Computed values

Within HSE06 hybrid DFT, ScNi5Al4 [No. 123] is found to have a density of states N(E) averaged over approximately EF ± 0.2 eV of 0.378 states/eV per atom. A film with its surfaces parallel to the (100) planes of CoCu2Al4 (thickness: approx. 12 Å, indexing: ordered cell) was studied in GGA-PBEsol, where its density of states N(E) averaged over approximately EF ± 0.2 eV equals 0.524 states/eV per atom. CaAuSb [No. 186] was studied in HSE06 hybrid DFT, where its density of states N(E) averaged over approximately EF ± 0.2 eV equals 0.022 states/eV per atom. Within GGA-PBEsol, the (111) surface of Sc6Ga2N [Fm-3m] (10.0 Å film) is found to have a density of states N(E) averaged over approximately EF ± 0.2 eV of 1.128 states/eV per atom. Within GGA-PBEsol, the (100) surface of LaY4As5 [No. 12] (11.9 Å thick) is found to have a density of states N(E) averaged over approximately EF ± 0.2 eV of 0.450 states/eV per atom. Within HSE06 hybrid DFT, In2Cu2Sn [No. 15] is found to have a density of states N(E) averaged over approximately EF ± 0.2 eV of 0.288 states/eV per atom. Within DFT-LDA, the (100) surface of ordered Sr3In0.5Al0.5 [No. 139] (11.4 Å thick) is found to have a density of states N(E) averaged over approximately EF ± 0.2 eV of 0.999 states/eV per atom. Within r²SCAN+rVV10, the (110) surface of Co3AlSi5 [No. 15] (9.7 Å thick) is found to have a density of states N(E) averaged over approximately EF ± 0.2 eV of 0.543 states/eV per atom. The (100) surface of Y2Pd2Au [No. 127] (14.8 Å thick) was studied in HSE06 hybrid DFT, where its density of states N(E) averaged over approximately EF ± 0.2 eV equals 0.453 states/eV per atom. The (100) surface of Ga2AsSb [P21] (11.4 Å film) was studied in WC, where its density of states N(E) averaged over approximately EF ± 0.2 eV equals 0.233 states/eV per atom. Within r²SCAN+SOC, the (100) surface of Au3Ag7 [No. 12] (14.4 Å thick) is found to have a density of states N(E) averaged over approximately EF ± 0.2 eV of 0.307 states/eV per atom. Nb5WMn4 [No. 123] was studied in r²SCAN+rVV10, where its density of states N(E) averaged over approximately EF ± 0.2 eV equals 0.521 states/eV per atom. The (001) surface of Sr3AgIn [No. 63] (8.5 Å thick) was studied in r2SCAN meta-GGA, where its density of states N(E) averaged over approximately EF ± 0.2 eV equals 0.861 states/eV per atom. The (100) surface of SrRu2SiP [No. 107] (4.1 Å thick) was studied in r2SCAN meta-GGA, where its density of states N(E) averaged over approximately EF ± 0.2 eV equals 0.619 states/eV per atom. Within HSE06 hybrid DFT, the (11-20) surface of Hf4InC2Sb [No. 187] (5.0 Å thick) is found to have a density of states N(E) averaged over approximately EF ± 0.2 eV of 0.288 states/eV per atom. Within r2SCAN meta-GGA, Y5NiAu4 [No. 123] is found to have a density of states N(E) averaged over approximately EF ± 0.2 eV of 0.596 states/eV per atom. Within HSE06 hybrid DFT, the (110) surface of CrFeSb4 [No. 10] (11.1 Å thick) is found to have a density of states N(E) averaged over approximately EF ± 0.2 eV of 0.167 states/eV per atom, a spin polarisation near the Fermi level of 53.06 % and a maximum local spin moment of 3.814 μ_B. Within GAM, ZrInTe [No. 139] is found to have a density of states N(E) averaged over approximately EF ± 0.2 eV of 0.477 states/eV per atom. The (010) surface of In5AlAs3Sb3 [No. 38] (8.6 Å thick) was studied in GGA-PBEsol, where its density of states N(E) averaged over approximately EF ± 0.2 eV equals 0.446 states/eV per atom. The (100) surface of HfW2TiO8 [No. 44] (10.1 Å thick) was studied in HSE06 hybrid DFT, where its density of states N(E) averaged over approximately EF ± 0.2 eV equals 0.230 states/eV per atom. The (10-10) surface of La3IrNi2Zn3 [No. 189] (18.5 Å thick) was studied in HSE06 hybrid DFT, where its density of states N(E) averaged over approximately EF ± 0.2 eV equals 0.557 states/eV per atom. Within BEEF-vdW, a (100) film of Zr2PdNi2 (about 10 Å thick (on the ordered crystal's own axes), with Au for the outermost Ni) is found to have a density of states N(E) averaged over approximately EF ± 0.2 eV of 0.786 states/eV per atom. A film with its surfaces parallel to the (10-11) planes of RhPt (roughly 9 Å in thickness, a {533} face of the cubic parent, outermost platinum substituted with silver) was studied in GGA-PBEsol, where its density of states N(E) averaged over approximately EF ± 0.2 eV equals 1.604 states/eV per atom. Within optPBE-vdW, the (010) surface of NiCo2Se4 [C2/m] (5.3 Å film) is found to have a density of states N(E) averaged over approximately EF ± 0.2 eV of 0.620 states/eV per atom, a spin polarisation near the Fermi level of -18.00 % and a maximum local spin moment of 0.590 μ_B. Within WC, the (10-11) surface of hexagonal Fe3Ge (12.0 Å thick) is found to have a density of states N(E) averaged over approximately EF ± 0.2 eV of 0.900 states/eV per atom, a spin polarisation near the Fermi level of -14.79 % and a maximum local spin moment of 2.358 μ_B. A sheet of Zr2Se3Te [C2/m] (1 layer) was studied in rVV10, where its density of states N(E) averaged over approximately EF ± 0.2 eV equals 0.150 states/eV per atom. The (110) surface of tetragonal CeC2 [I4/mmm] (10.5 Å film) was studied in GGA-PBEsol (remark: doubtful: the average over energy may be far from the value at the Fermi level itself, and can even change the other way), where its density of states N(E) averaged over approximately EF ± 0.2 eV equals 1.764 states/eV per atom. The (010) surface of W2Mo2Co [No. 8] (7.8 Å thick) was studied in r2SCAN meta-GGA, where its density of states N(E) averaged over approximately EF ± 0.2 eV equals 0.893 states/eV per atom, its spin polarisation near the Fermi level equals -1.29 % and its maximum local spin moment equals 1.858 μ_B. TiTaW [No. 156] was studied in r²SCAN+D3(BJ), where its density of states N(E) averaged over approximately EF ± 0.2 eV equals 0.998 states/eV per atom and its average Fermi velocity equals 3.528 10⁵ m/s. Within HISS, the (001) surface of Pt4In [No. 74] (20.8 Å thick) is found to have a density of states N(E) averaged over approximately EF ± 0.2 eV of 0.448 states/eV per atom. The (100) surface of tetragonal Ba2CaReO6 (8.8 Å thick) was studied in r2SCAN meta-GGA, where its density of states N(E) averaged over approximately EF ± 0.2 eV equals 0.505 states/eV per atom. Within optB86b-vdW, the (110) surface of SrRh2SiGe [No. 129] (8.5 Å thick) is found to have a density of states N(E) averaged over approximately EF ± 0.2 eV of 0.511 states/eV per atom.